Calculated properties

[r²SCAN] Y2Rh6Si (space group Fm-3m): modulus of elasticity in shear = 54 GPa, tensile modulus = 146 GPa
[r²SCAN] Li2HfTiAl4 (space group P4/mmm): modulus of elasticity in shear = 57 GPa, tensile modulus = 135 GPa